First-principles data

Task: estimate the HSE06, intrinsic part, bands filled at 300 K result for hexagonal CsHgSb [P6_3/mmc].
Answer: spin Hall conductivity in HSE06 232 ħ/e S/cm and spin Hall conductivity in HSE06 with the spin along its own flow 322 ħ/e S/cm

Q: What does DFT-HSE06 give for cubic CoH6K2Tl [Fm-3m]?
A: The calculated band gap is 2.58 eV.

Q: What does AMSET (r2SCAN's bands fitted to HSE06's, with spin-orbit coupling) give for orthorhombic CuKS4Y2 [Cmcm] (temperature: 300, bands: hse06, carriers: holes, doping: 19)?
A: The mobility of holes at 300 K by AMSET is 17 cm²/(V s), the mobility of holes at 300 K by AMSET along the second-best axis is 10 cm²/(V s), the share of polar phonons in the pure crystal's scattering of holes at 300 K is 99 %, the rate at which polar phonons scatter holes in the pure crystal at 300 K is 122.1 per ps, the mobility with 10¹⁹ holes per cm³ at 300 K by AMSET is 23 cm²/(V s) and the conductivity with 10¹⁹ holes per cm³ at 300 K by AMSET is 36 S/cm.

Q: What does DFT-r2SCAN give for tetragonal InPb2Tl [P4/mmm]?
A: The density is 10.24 g/cm³, the energy above competing phases is 27 meV/atom, the cohesive energy is 2.52 eV/atom and the states at Fermi level is 0.44 per eV per atom.

Task: estimate the r2SCAN+rVV10 result for rhombohedral Pb2PoTe [R-3m].
Answer: volume 35.2 Å³/atom

Q: What does DFT-r2SCAN give for tetragonal S2Sr [I4/mcm]?
A: The energy of formation is -1.62 eV/atom.

Q: What does r2SCAN with independent particles and HSE06's gap, at 589 nm give for orthorhombic K16O9 [Immm]?
A: The birefringence at 589 nm, if that lies below the direct gap is 0.024 and the refractive index at 589 nm, if that lies below the direct gap is 1.73.

Task: estimate the DFT-r2SCAN result for orthorhombic CuGaMg [Imma].
Answer: density 5.68 g/cm³, energy above competing phases 6 meV/atom, cohesive energy 3.02 eV/atom and states at Fermi level 0.25 per eV per atom

Q: What does DFT-r2SCAN give for SrRh2O4 [P21/m]?
A: The density is 6.34 g/cm³, the energy above competing phases is -38 meV/atom and the cohesive energy is 5.03 eV/atom.

Task: estimate the DFT-r2SCAN result for trigonal ILa2 [P-3m1].
Answer: volume 38.0 Å³/atom

Task: estimate the DFT-r2SCAN result for Sr3Pd3CdAs4 [Pmmm].
Answer: net moment 0.00 μB/atom

Task: estimate the a fit to the RPA's screening (on r2SCAN's bands) result for YAlGeO5 [Pbam].
Answer: inverse range of the screening 1.47 Å⁻¹